Calculated properties

crystal & space group & theory & remark & result & experimental value \\
\hline
Lu2ZrO5 & P-1, #2 & DFT (r2SCAN) & - & shear modulus 78 GPa; Young's modulus 201 GPa & - \\
Cu2ZnSiSe4 & Pmn2_1, #31 & r²SCAN+rVV10 & - & formation energy -0.48 eV per atom & - \\
MgCu2-type CaAl2 & - & DFT (r2SCAN) & - & net magnetic moment 0.00 μB per atom & - \\
Sc2SbO (001) & Pmmn, #59 & DFT (r2SCAN) & - & surface energy 0.68 J/m² & - \\
UAl (111) & Pmma, #51 & DFT (r2SCAN) & - & work function 3.73 eV & - \\
CrB-type TaB (010) & - & DFT (r2SCAN) & - & work function 4.82 eV & TaB (Cmcm): work function = 2.9 eV \\
Pd4InGe & Pmc2_1, #26 & DFT (r2SCAN) & - & bulk modulus 144 GPa & - \\
Ba3SrY8Cu4O20 & Pm, #6 & r²SCAN+U & - & shear modulus 69 GPa; Young's modulus 176 GPa & - \\
LuWO4 & P2/c, #13 & Meep, on r²SCAN+U with the gap of HSE06 & - & wire-grid extinction ratio at 365 nm 1.6 dB; wire-grid transmittance at 365 nm 93 % & - \\
InSbTe3 & R3m, #160 & AMSET without the carriers' screening of phonons (r²SCAN's bands fitted to HSE06's, with spin-orbit coupling) & - & Seebeck coefficient with 10¹⁹ electrons per cm³ at 300 K by AMSET -248 μV/K; rate at which polar phonons scatter electrons in the pure crystal at 300 K 26.3 per ps; share of polar phonons in the pure crystal's scattering of electrons at 300 K 74 %; conductivity with 10¹⁹ electrons per cm³ at 300 K by AMSET 329 S/cm & - \\
Zr3InN & Pm-3m, #221 & DFT (PBEsol) & - & density 7.49 g/cm³; energy above competing phases 64 meV/atom; states at Fermi level 0.79 per eV per atom & - \\
ZrNF & P2_1/c, #14 & DFT (r2SCAN) & - & calculated least direct gap 3.00 eV & - \\
Cs2SiSe3 & C2/m & r²SCAN+rVV10 & - & lattice thermal conductivity along a at 300 K by the Boltzmann equation in r2SCAN 0.33 W/(m K); lattice thermal conductivity along b at 300 K by the Boltzmann equation in r2SCAN 0.66 W/(m K); lattice thermal conductivity along c at 300 K by the Boltzmann equation in r2SCAN 0.33 W/(m K); free path beyond which half of the heat is carried at 300 K by the Boltzmann equation in r2SCAN 5.5 nm; mean lattice thermal conductivity with one isotope of each element at 300 K by the Boltzmann equation in r2SCAN 0.47 W/(m K); share of the heat-carrying phonons' scattering that is by four-phonon collisions at 300 K by the Boltzmann equation in r2SCAN 27.2 % & - \\
ordered Hf0.25Zr0.75N & R-3m, #166 & phonons alone in r²SCAN, at 300 K & - & mean free path of electrons at 300 K in r2SCAN 4.6 nm & - \\
BiIn4Te3 & I4/mmm, #139 & r²SCAN+rVV10, from the Fermi surface & - & mean plasma frequency 6.06 eV & - \\
AgZnGaTe3 & Cm, #8 & hybrid DFT (HSE06) & - & calculated least direct gap 0.93 eV; calculated band gap with spin-orbit coupling 0.78 eV & - \\
Dy2SnS5 & Pbam, #55 & r²SCANh & 4f levels left out & calculated band gap 1.05 eV & - \\
NpNiRu & Imma, #74 & r²SCAN, by a search for non-collinear orders & - & net moment with spins free to turn 0.00 μB per formula unit & - \\
CsGaO2 & Fd-3m & hybrid DFT (HSE06) & - & formation energy -1.80 eV per atom & - \\
SmTaN2 & Pnma, #62 & DFT (r2SCAN) & 4f moments left out & net magnetic moment 0.00 μB per atom & - \\
BaGe2O5 & Cmce, #64 & r²SCAN+rVV10 & - & lattice thermal conductivity along a at 300 K by the Boltzmann equation in r2SCAN 7.61 W/(m K); lattice thermal conductivity along b at 300 K by the Boltzmann equation in r2SCAN 6.18 W/(m K); lattice thermal conductivity along c at 300 K by the Boltzmann equation in r2SCAN 2.85 W/(m K); free path beyond which half of the heat is carried at 300 K by the Boltzmann equation in r2SCAN 47.1 nm; mean lattice thermal conductivity with one isotope of each element at 300 K by the Boltzmann equation in r2SCAN 5.60 W/(m K); share of the heat-carrying phonons' scattering that is by four-phonon collisions at 300 K by the Boltzmann equation in r2SCAN 4.0 % & - \\
6H-SiC & - & DFT (r2SCAN) & - & lattice thermal conductivity in its best direction at 300 K by the Boltzmann equation in r2SCAN 420.91 W/(m K); rise in the lattice thermal conductivity in r2SCAN at 300 K with one isotope of each element 12.8 % & - \\
BiOS (210) & Cmce, #64 & r²SCAN+rVV10 & - & surface energy 0.55 J/m² & - \\
orthorhombic Ca2Si & Pnma & DFT (r2SCAN) & - & bulk modulus 39 GPa & - \\